Simulation summary

- MgO (magnesia) [Fm3̄m], substitutional P impurity at the O site, charge +2, spin 1/2, about C2 symmetry, nucleus: O with 6 Mg at 2.09 to 2.18 Å, 2.84 Å from the atom with the most spin, mean of 2 alike: HSE06 (remark: this charge is never the stable one) ¹⁷O A-tensor eigenvalue of smallest magnitude -4.34 MHz, ¹⁷O HFC principal value A_ii (second largest in magnitude) -4.41 MHz, largest-magnitude principal value of the ¹⁷O hyperfine tensor -22.6 MHz, core-polarization contribution to the ¹⁷O isotropic hyperfine coupling constant 4.87 MHz
- amorphous Al₂O₃ layer contacted on both sides by Pt(111), Al atom (bonded to 4 O at 1.74 to 1.79 Å; 2.9 Å into the amorphous Al2O3 from the electrode's outer plane) in a stack: PBEsol ΔSCF on r2SCAN geometries (remark: atoms' shifts narrowly missed their lab check; one small model of the interface; the oxide's binding energies are probably too high) Al 2p XPS peak position in binding energy (E_F = 0, calibrated to one measured peak) 73.56 eV
- gas-phase oxidative addition Ir(C2H4)(acac) + HCl → IrH(C2H4)(acac)Cl, acac: acetylacetonate: r2SCAN-D4//ωB97X-D3(BJ) (remark: the same calculation in ωB97M-V missed its lab check on transition metals' reaction enthalpies) heat of reaction ΔH at 298 K -211.4 kJ mol⁻¹
- YAG (Y3Al5O12) [Ia-3d], interstitial Ta: r2SCAN nearest-neighbor Ta-O distance (charge state +5) 1.85 angstrom, nearest-neighbor Ta-O distance (charge state +4) 1.86 angstrom, nearest-neighbor Ta-O distance (charge state +3) 1.94 angstrom, nearest-neighbor Ta-O distance (charge state +2) 1.89 angstrom, nearest-neighbor Ta-O distance (charge state -1) 2.16 angstrom
- clean (111) surface of platinum, reaction Mo(NMe2)4 → C8H23MoN4* + H* (by C-H scission; Mo(NMe2)4 = tetrakis(dimethylamido)molybdenum), slab cell with a surface area of 1.07 nm²: r2SCAN+rVV10 q_Bader of the reacting C atom at the transition state 0.56 e, q_Bader of the reacting H atom at the transition state -0.01 e
- 3-atom Cu cluster on the β-Si₃N₄(101̄0) surface terminated by 4.5 NH₂ and 4.5 NH per nm², most stable isomer lying flat on the surface: r2SCAN+rVV10 (remark: may include a change of the surface itself) shortest Cu-Cu distance in the cluster 2.34 angstrom, nearest-neighbour distance to surface N 2.06 angstrom, Bader net charge on the supported cluster (positive = electron-deficient) -0.06 e, cluster net spin magnetic moment from Hirshfeld analysis 0.6 Bohr magnetons, adhesion energy relative to the free cluster frozen in its supported geometry (positive = bound) 2.99 eV
- clean (110) surface of tungsten, reaction Mo(NtBu)2(NMe2)2 → Mo(NtBu)(NMe2)2* + NtBu* (Mo(NtBu)2(NMe2)2 = bis(tert-butylimido)bis(dimethylamido)molybdenum), slab cell with a surface area of 1.48 nm²: r2SCAN+rVV10 (remark: this method missed its lab check on barriers; other bonds change too; the saddle covers only part of the step) barrier height measured from the adsorbed state 0.39 eV, saddle-point energy relative to the isolated reactants -5.18 eV
- clean (0001) surface of ruthenium, reaction Ru(tmm)(CO)3 → Ru(tmm)(CO)2* + CO* (Ru(tmm)(CO)3 = tricarbonyl(trimethylenemethane)ruthenium) at a full inhibitor layer of 1,2,4-triazole (bound by triazole → C2H3N3*; 3.8 per nm²), less one molecule per cell,, slab cell with a surface area of 1.57 nm²: optB88-vdW//r2SCAN+rVV10 (remark: not checked against measurements; the inhibitors move aside, over an unknown barrier) energy of the adsorbed products relative to the separated reactants -1.57 eV
- gas-phase dissociative ionization e⁻ + InMe2(SiH3) → InMe2 + SiH3⁺ + 2 e⁻: r2SCAN-D4//ωB97X-D3(BJ) (remark: not checked against measurements) thermodynamic threshold (T = 0 K) 10.80 eV
- gaseous bis(acetylacetonato)platinum (Pt(acac)2), O atom (bonded to C and Pt; one of 4 alike), isolated gas-phase molecule: r2SCAN ΔSCF on r2SCAN+rVV10 geometries (remark: its lab check passed, but lacked some of these elements) O 1s BE (vs. E_vac, one-point calibration to experiment) 537.41 eV, E_B(O 1s) − E_B(O 1s of O bonded to 2 H in gas-phase H₂O) -2.49 eV, O 1s binding-energy shift excluding final-state relaxation, relative to O coordinated to 2 H in gaseous H₂O 0.43 eV, final-state contribution to the O 1s core-level shift relative to O bonded to 2 H in gas-phase H₂O -2.92 eV
- H interstitial in amorphous Ga-Zn-O (Ga:Zn = 2:1), number of atoms: 168, sample index: 5, Fermi level: CBM, reference: ½H₂: DD-PBE0 (remark: a learned potential made the glass; not checked against measurements) site-minimum formation energy, charge +1 0.40 eV, defect formation energy at the lowest-energy site (q = -1, only the hydride counted for q = -1) -1.26 eV
- pristine aluminum (111) substrate, C atom (bonded to 3 H and Al; one of 2 alike) of intact adsorbed AlMe2Cl, adsorbed at an areal density of 0.91/nm²: RPBE ΔSCF on r2SCAN+rVV10 geometries (remark: its lab check passed, but had no case like this) BE(C 1s) relative to the Fermi edge with single-line experimental calibration 283.37 eV
- amorphous In-Ga-Zn oxide (In:Ga:Zn = 4:2:3), O atom (bonded to 3 In at 2.04 to 2.13 Å), defect-free, quenched sample 5: r2SCAN (remark: such values missed their lab check; a learned potential made the glass) nuclear quadrupole coupling constant C_Q of ¹⁷O 5.20 MHz, EFG asymmetry parameter η 0.38
- isolated neutral Na–Mo atom pair, lowest electronic state found, classical scattering, repulsive part of the potential, vs. center-of-mass energy: scalar-relativistic PBE0 (remark: not checked against measurements) transport cross section at 100 eV 3.47 Å², transport cross section at 300 eV 1.92 Å², transport cross section at 1000 eV 0.953 Å², transport cross section at 3000 eV 0.447 Å²
- gaseous IrF(CO), name: carbonylfluoroiridium: ωB97M-V without VV10//ωB97X-D3(BJ) dipole moment 2.17 D
- V_O near the SiO₂/Si(110) interface, distance to interface 2 = 5.5 Å, in a-SiO₂, Si coordination number 2: TASK (remark: one site in one model; not converged with the cell's size; the same calculation in HSE06 missed its lab check) effective U for charge state +1 -1.22 eV
- Cu₂O(100) model of the Cu native oxide, with 5.6 bridging OH sites per nm², H2O adsorbed on a full inhibitor layer of 3-hexyne (bound by hexyne + H* → C6H11*; 2.8 per nm²), 1.43 nm² surface unit cell, gas-phase pressure of 10 Pa: transition-state theory on rev-vdW-DF2//r2SCAN+rVV10 (remark: r2SCAN+rVV10 missed its lab check on layers' densities and losses) lg θ_eq for molecular adsorption at 250 °C, with no reactions considered -7.6
- gas-phase dissociation SiH2(OEt)⁻ → SiH2 + OEt⁻: ωB97M-V//ωB97X-D3(BJ) (remark: not checked against measurements) ΔE_diss(0 K) 3.39 eV
- bare NiAl(110), C atom (bonded to 2 H and 2 C; one of 2 alike) of intact adsorbed BuSH, coverage 1.08 per nm²: r2SCAN on r2SCAN+rVV10 geometries (remark: the hole is probably overscreened in this small cell) q_Bader(C) with the core hole (hole charge included) -1.07 e, adsorbate's uptake of Bader electrons in response to core ionisation (overstates the charge transfer) 0.37
- reaction cyclo[CH2CH2CH2CHCHCH]* → chd* + H* on Si-terminated Mo5Si3(110), chd: 1,3-cyclohexadiene: rev-vdW-DF2 stretched C-H bond length in the TS geometry (bond breaking) 1.45 angstrom, magnitude of the imaginary frequency at the transition state in the rigid-slab approximation 651 1/cm, Bader charge on the adsorbate in the transition state (net) -1.45 e, ZPE correction to E_a,fwd -0.13 eV
- AlN (aluminium nitride) [F4̄3m], shear displacement of 1/2[11̄0] across the (111) slip plane, glide-type plane, not shuffle: LDA on r2SCAN geometries (remark: not checked against measurements) unstable stacking energy, atoms relaxed laterally as well as along the fault normal 2295 mJ/m²
- hexagonal ZnO (P63mc) in which Hf substitutes for 1.39% of the Zn (dopant concentration 5.9×10²⁰ cm⁻³), without spin-orbit coupling, periodic arrangement of neutral dopant atoms, undoped bulk r2SCAN cell dimensions: LAK on r2SCAN geometries (remark: not checked against measurements) band velocity at E_F normalised to the undoped value after correction for band folding by the dopant array 0.99, Bloch character of the unfolded band at the Fermi energy 98 %, Hf character of the band at the Fermi surface 0.6 %, replaced-atom character of the undoped band at the Fermi surface 0.6 %
- Si(NH₂)₂F-NHSiH₃ + H₃PO₄ reaction in water (Si–N bond breaking, silicon nitride cluster model), 1 further explicit water, etchant at 1 mol/L, associative path: PBE0-D3(BJ)/SMD//B3LYP-D4 (remark: this method missed its lab check) Gibbs free energy of the reactant complex relative to the separated reactants at 25 °C -5.9 kJ mol⁻¹, G_rel of the 1st TS (forming Si–O bond, 25 °C, zero at separated reactants) 3.2 kJ mol⁻¹, ΔG for forming the first intermediate, an adduct, from the separate reactants at 25 °C -44.4 kJ mol⁻¹, Gibbs free energy of TS2 (2 H transfers) relative to the separated reactants at 25 °C -33.9 kJ mol⁻¹, ΔG(IM2) relative to isolated reactants (adduct, T = 25 °C) -74.7 kJ mol⁻¹, Gibbs free energy of TS3 (Si-O bond formation) relative to the separated reactants at 25 °C -42.7 kJ mol⁻¹
- TiI₂_ad + H_ad → TiI_ad + HI_ad on TiSi(210) (Si-terminated, b < c < a): harmonic transition-state theory on rev-vdW-DF2 (remark: this method missed its lab check on barriers; no saddle, and the path may rise further) log₁₀(k_1/s⁻¹), forward step, per site with θ = 1 for each adsorbed reactant, T = 200 °C -10.4, log₁₀(k_1/s⁻¹), forward step, per site with θ = 1 for each adsorbed reactant, T = 300 °C -6.1, log₁₀(k_1/s⁻¹), forward step, per site with θ = 1 for each adsorbed reactant, T = 400 °C -3.1, log10 of the reverse rate constant in s⁻¹ at 300 °C, per site at unit coverages 11.6